Calculated properties

1. CuI-V: DFT-HSE06 computed least direct gap 2.92 eV; vs experimental value: CuI (γ, zincblende, F-43m): band gap 3.12 eV (0 K, direct)
2. MoO<sub>4</sub>Si (space group P-1, no. 2): DFT-HSE06 computed least direct gap 3.26 eV
3. BrITe<sub>2</sub> (space group C2/m, no. 12): HSE06+D3 computed least direct gap 1.64 eV, density 5.53 g/cm³, energy above competing phases 13 meV/atom
4. CsF<sub>6</sub>KMg<sub>2</sub> (space group Fm-3m, no. 225): DFT-r2SCAN computed least direct gap 7.79 eV